Calculated properties

PET-MAD (a learned potential) run on atomic oxygen on the Re monolayer supported on Pt/Pd(111) at a strain of -2% finished: O adsorption energy at 1/4 ML coverage = -4.23 eV, differential adsorption energy of oxygen on going from 1/4 to 1/2 monolayer = -4.06 eV, adsorption energy E_ads of the O added between 1/2 and 1 ML = -3.75 eV, perpendicular O–substrate stretch at θ = 1/4 ML = 499 cm^-1
BEEF-vdW (Quantum ESPRESSO) run on O on Tc(0001) under +3.6% strain finished: O adsorption energy at 1/4 ML coverage = -3.66 eV, differential adsorption energy of oxygen on going from 1/4 to 1/2 monolayer = -3.44 eV, Φ(1/4 ML) − Φ(clean) = 0.15 eV, perpendicular O–substrate stretch at θ = 1/4 ML = 456 cm^-1
the mean of r2SCAN and BEEF-vdW run on adsorbed oxygen on a single-layer Tc skin on W(110) (slab strained by +3%) finished: O adsorption energy at 1/4 ML coverage = -3.71 eV, differential adsorption energy of oxygen on going from 1/4 to 1/2 monolayer = -3.39 eV, adsorption energy E_ads of the O added between 1/2 and 1 ML = -2.86 eV, perpendicular O–substrate stretch at θ = 1/4 ML = 445 cm^-1, energy change ΔE for reversing the order of the top two layers beneath an oxygen adlayer = 0.10 eV per atom
BEEF-vdW (Quantum ESPRESSO) run on hafnium (0001) surface with adsorbed O atoms finished: O adsorption energy at 1/4 ML coverage = -5.94 eV, differential adsorption energy of oxygen on going from 1/4 to 1/2 monolayer = -5.81 eV, adsorption energy E_ads of the O added between 1/2 and 1 ML = -5.29 eV, Φ(1/4 ML) − Φ(clean) = -0.14 eV, perpendicular O–substrate stretch at θ = 1/4 ML = 427 cm^-1
PET-MAD (a learned potential) run on atomic oxygen on the Re monolayer supported on V(110) finished: O adsorption energy at 1/4 ML coverage = -4.25 eV, differential adsorption energy of oxygen on going from 1/4 to 1/2 monolayer = -3.92 eV, adsorption energy E_ads of the O added between 1/2 and 1 ML = -3.19 eV, perpendicular O–substrate stretch at θ = 1/4 ML = 532 cm^-1
PET-MAD (a learned potential) run on adsorbed oxygen on a single-layer Pd skin on Ru(0001) (slab strained by +1.2%) finished: O adsorption energy at 1/4 ML coverage = -1.82 eV, differential adsorption energy of oxygen on going from 1/4 to 1/2 monolayer = -1.15 eV, adsorption energy E_ads of the O added between 1/2 and 1 ML = 0.0829 eV, perpendicular O–substrate stretch at θ = 1/4 ML = 454 cm^-1
PET-MAD (a learned potential) run on atomic oxygen on the Pd monolayer supported on Os/Pt(111) at a strain of +2% finished: O adsorption energy at 1/4 ML coverage = -1.94 eV, differential adsorption energy of oxygen on going from 1/4 to 1/2 monolayer = -1.40 eV, adsorption energy E_ads of the O added between 1/2 and 1 ML = -0.341 eV, perpendicular O–substrate stretch at θ = 1/4 ML = 416 cm^-1
HSE06 (our DFT code) run on O/V/Mo/V(110) at +2% strain finished: O adsorption energy at 1/4 ML coverage = -5.84 eV, differential adsorption energy of oxygen on going from 1/4 to 1/2 monolayer = -4.91 eV, adsorption energy E_ads of the O added between 1/2 and 1 ML = -3.73 eV, Φ(1/4 ML) − Φ(clean) = -0.20 eV
PET-MAD (a learned potential) run on oxygen adlayer on Os(0001) with the second metal layer replaced by W finished: O adsorption energy at 1/4 ML coverage = -3.46 eV, differential adsorption energy of oxygen on going from 1/4 to 1/2 monolayer = -3.26 eV, adsorption energy E_ads of the O added between 1/2 and 1 ML = -2.40 eV, perpendicular O–substrate stretch at θ = 1/4 ML = 531 cm^-1
r2SCAN (VASP, four layers) run on O on Mo(110) under +4% strain finished: O adsorption energy at 1/4 ML coverage = -4.50 eV, differential adsorption energy of oxygen on going from 1/4 to 1/2 monolayer = -4.23 eV, adsorption energy E_ads of the O added between 1/2 and 1 ML = -3.72 eV, perpendicular O–substrate stretch at θ = 1/4 ML = 452 cm^-1
BEEF-vdW (VASP) run on O on Sc(0001) under -4% strain finished: O adsorption energy at 1/4 ML coverage = -5.99 eV, differential adsorption energy of oxygen on going from 1/4 to 1/2 monolayer = -5.99 eV, adsorption energy E_ads of the O added between 1/2 and 1 ML = -6.14 eV, Φ(1/4 ML) − Φ(clean) = 0.23 eV, perpendicular O–substrate stretch at θ = 1/4 ML = 330 cm^-1
the mean of r2SCAN and BEEF-vdW run on O on Nb(110) under +3% strain finished: O adsorption energy at 1/4 ML coverage = -4.98 eV, Φ(1/4 ML) − Φ(clean) = -0.09 eV, perpendicular O–substrate stretch at θ = 1/4 ML = 458 cm^-1, energy change ΔE for reversing the order of the top two layers beneath an oxygen adlayer = 0.00 eV per atom